Computed values

Within r2SCAN meta-GGA, the 121Sb Mössbauer spectrum of YSbF8 in P2_1/m is found to have an isomer shift at Sb nuclei (InSb standard) of 10.08 mm/s, a Sb Mössbauer quadrupole coupling constant e²qQ of 2.90 mm/s, a principal component of the electric field gradient at the antimony site of -6.61 ×10²¹ V/m² and an asymmetry parameter of the electric field gradient at Sb of 0.36.
UHfSe4 in C2/m was studied in r²SCAN+rVV10, where its formation energy from the elements equals -1.47 eV atom⁻¹.
Sc8RuBi2 in Immm was studied in r2SCAN meta-GGA, where its Sc 3d projected DOS at the Fermi level (states/eV per Sc atom) equals 0.81, its Ru 4d projected DOS at the Fermi level (states/eV per Ru atom) equals 0.17, its Bi 6s projected DOS at the Fermi level (states/eV per Bi atom) equals 0.009 and its Bi 6p projected DOS at the Fermi level (states/eV per Bi atom) equals 0.098.
Within r2SCAN meta-GGA, SrRhInSn in R3m is found to have a plasma frequency ω_p of 4.65 eV, a Fermi velocity v_F (rms) of 6.51 ×10⁵ m/s, a ρλ of 15.2 ×10⁻¹⁶ Ω m², a lowest free-carrier plasma energy of 3.95 eV, a plasma frequency along the direction where it is highest of 4.97 eV and a ρλ along the most favorable axis of 13.8 ×10⁻¹⁶ Ω m².
BaIn8 in I4/mmm was studied in r2SCAN meta-GGA, where its reflectance (λ = 450 nm) equals 81 %, its reflectance (λ = 550 nm) equals 80 %, its reflectance (λ = 633 nm) equals 80 % and its reflectance (λ = 650 nm) equals 80 %.
Within r2SCAN meta-GGA, Cu14ZnAs in Amm2 is found to have a mean Bader effective charge Q_B of Cu of 0.01 e, a mean Bader effective charge Q_B of Zn of 0.29 e and a mean Bader effective charge Q_B of As of -0.41 e.
Within r2SCAN meta-GGA, La2Pd3Ge5 in Ibam is found to have a mean Bader effective charge Q_B of La of 1.56 e, a mean Bader effective charge Q_B of Pd of -0.72 e and a mean Bader effective charge Q_B of Ge of -0.19 e.
Within r2SCAN meta-GGA, Ca2Au3Zn in Cm is found to have an elastic modulus c11 of 91.4 GPa, an elastic modulus c12 of 67.0 GPa, an elastic modulus c13 of 53.0 GPa, an elastic modulus c22 of 115 GPa, an elastic modulus c23 of 61.4 GPa and an elastic modulus c33 of 94.8 GPa.
CaZr2F11 in Ibam was studied in r2SCAN meta-GGA, where its Zr 4d orbital occupancy per atom equals 1.4, its band center ε_4d − E_F of occupied Zr states equals -2.78 eV, its F 2p orbital occupancy per atom equals 5.5 and its band center ε_2p − E_F of occupied F states equals -1.50 eV.
Within r2SCAN meta-GGA, LiBa2AlGe2 in Ibam is found to have a principal component of the electric field gradient at the germanium site of -4.31 ×10²¹ V/m², an asymmetry parameter of the electric field gradient at Ge of 0.75, a Ge quadrupolar coupling constant C_Q (absolute value) of 20.4 MHz and a highest nuclear quadrupole resonance frequency of germanium of 3.25 MHz.
Within r2SCAN meta-GGA, Ca4YIn5 in P4/mmm is found to have a Bader volume averaged over Ca sites of 15.5 Å^3, a Bader volume averaged over Y sites of 18.8 Å^3 and a Bader volume averaged over In sites of 39.6 Å^3.
NdCo4B in P6/mmm was studied in r2SCAN meta-GGA, where its CIELAB lightness equals 80, its a* value equals 0.00, its CIE 1976 b* coordinate equals 3 and its C* equals 3.